Simulation summary

[r2SCAN+rVV10] CoSn2(101)/AgScSe2(10-10) junction (remark: this method failed a lab check: work of separation): work of separation = 0.74 J/m^2
[r2SCAN+rVV10 with dielectric-dependent hybrid r2SCAN band edges] cubic CdS(110) deposited on InAs(110): valence band offset (CdS relative to InAs) = -1.58 eV